Calculated properties

When SiSb4Te7 (P-3m1, no. 164) is calculated with r2SCAN+rVV10, the lattice parameter along the a axis is 4.244 Å and the lattice parameter c is 24.13 Å.
When Sn4Zn (Ccce, no. 68) is calculated with WC, the computed E_gap is 0.00 eV.
We ran GGA-PBEsol on the (110) surface of FeAsTe (P21/c) (8.2 Å film) and found that its total magnetic moment per atom is 0.09 μB per atom.
When the (001) surface of AgMgSr (Pnma, no. 62) (8.8 Å thick layer) is calculated with vdW-DF-cx (remark: doubtful), the DOS within ~0.2 eV of EF is 0.633 states/eV per atom.
When Ta3Mo13 (Pm-3m) is calculated with MACE-MPA-0 (machine-learned potential), the VRH shear modulus G is 106.0 GPa, the Young's modulus (Voigt–Reuss–Hill average) is 285.2 GPa, the elastic modulus C11 is 527.2 GPa, the elastic modulus C12 is 198.0 GPa, the elastic modulus C44 is 78.34 GPa and the ω_max(Γ) of the simulation cell is 244.3 cm-1.
When the (010) surface of Al3Zn2Y3 (Cmcm, no. 63) (10.5 Å thick layer) is calculated with GGA-PBEsol, the work function Φ is 3.34 eV.
When Ga substituting for Al (site 3 of 6) in Al4As3Sb (Cm) (1 in 24) is calculated with vdW-DF2, the computed maximum gap around the Fermi energy is 0.939 eV and the computed HOMO-LUMO gap is 0.939 eV.
When a neutral Pd-on-Te antisite (next to 1 Pd, 2 Pt and 1 Se) in PdPtTe2Se2 (Pc, no. 7) (24-atom supercell, referenced to the pure elements) is calculated with r²SCAN (remark: doubtful), the ΔEf is 0.48 eV.
We ran optB88-vdW on a (110)-oriented slab of PdCoTiZr (roughly 8 angstroms thick, using the ordered phase's crystallographic axes, outermost cobalt atoms replaced by iron) and found that its work function Φ is 3.68 eV.
When a Pb dopant on a Nb site (5-fold site) in gamma-Nb4N3 (5% Pb-doped) is calculated with HSEsol, the DOS within ~0.4 eV of EF is 0.301 states/eV per atom.
We ran optB88-vdW on a neutral Al-on-Ga antisite (site 4 of 4) in Al3Ga4InN8 (Cm, no. 8) (32-atom supercell, referenced to the pure elements) (remark: doubtful: it includes the strain energy of another functional's geometry) and found that its ΔEf is -2.21 eV.
We ran r2SCAN+D3(BJ) on TlGeSbBr6 (P312, no. 149) and found that its computed maximum gap around the Fermi energy is 2.200 eV and its computed HOMO-LUMO gap is 2.200 eV.